PBEsol run on BiCuO2 [R-3m] finished: formation energy per atom = -0.8 eV per atom
rev-vdW-DF2 run on ZrSnS2Se2 [P3m1], under biaxial strain of -1.2% in the (0001) plane finished: volume per atom = 24 Å^3/atom
EAM (force field) run on Co7Pd [Imm2] (remark: without LO-TO splitting) finished: highest-frequency Γ mode without LO–TO splitting = 311 cm^-1
optPBE-vdW run on Hf2IrPdSi2 [P21/c] finished: calculated energy gap = 0.0 eV